Computed values

| Compound | Space group | Case | Functional | Cell volume per atom [Å3/atom] |
|---|---|---|---|---|
| ordered Cd<sub>0.8</sub>Hg<sub>0.2</sub>S<sub>0.2</sub>Te<sub>0.8</sub> | R3m | - | r2SCAN+SOC | 33.1 |
| ordered Hg<sub>0.2</sub>Zn<sub>0.8</sub>S<sub>0.4</sub>Te<sub>0.6</sub> | Cm | biaxial ε<sub>∥</sub> = -1.5%, (001) plane | HSE06 hybrid DFT | 25.8 |